First-principles data

| Crystal | Space group | System | Functional | Remark | Electron effective mass [m0] |
|---|---|---|---|---|---|
| CaCd2ZnSe4 | R3m | - | WC | - | 0.10 |
| Al5P3As2 | Imm2 | - | LDA | doubtful | 0.32 |
| Al2S2Se | C2/m | - | r2SCAN | - | 0.59 |
| magnesium carbodiimide | R-3m | under 8 GPa pressure | PBEsol | - | 0.96 |
| Na2AlGaSe4 | I-42m | - | WC | - | 0.18 |
| PtSe6Br2 | P-1 | - | rVV10 | doubtful | 0.63 |
| CaMnF6 | R-3m | - | r2SCAN+rVV10 | doubtful | 2.86 |
| InAsO4 | Cmcm | - | r2SCAN+rVV10 | - | 0.30 |
| MgZn5SSe5 | Cm | - | r2SCAN | - | 0.14 |
| K4PtP2S8 | P-1 | - | EV93 | doubtful | 2.51 |
| GeHf2C3 | P3m1 | - | r2SCAN | doubtful | 0.67 |
| K3AgBr3I | Cm | - | HSE06 | - | 0.38 |